The (111) surface of Co3Al (space group Pm-3m) (8.1 Å film) was studied in GGA-PBE (remark: doubtful: it includes the strain energy of another functional's geometry), where its specific surface energy equals 1.73 J/m2.
The (10-10) facet of trigonal CdZn2Hg3S3Se3 (space group P31m) (film thickness 6.2 Å) was studied in r²SCAN+rVV10, where its E_vac − E_VBM equals 6.20 eV.